Calculated properties

Ru (space group P63/mmc), C-Cl pair (interstitial C and Cl off-centre on a vacant Ru site), 96-site supercell, 2.46 Å apart, sharing no host neighbours, C beside 5 Ru, Cl beside 3 Ru by PBEsol on rescaled r²SCAN geometries (remark: not checked against measurements; may include binding to the vacancy beside Cl; the interaction reaches far, so further shells and periodic images may matter) -> binding energy (positive if they attract) 0.556 eV
Mo (space group Im3̄m, cubic), C-H interstitial pair, supercell with 108 lattice sites by RPBE on rescaled r²SCAN geometries (remark: not checked against measurements; the interaction reaches far, so further shells and periodic images may matter) -> binding energy (of the most stable configuration found, positive if they attract) 0.098 eV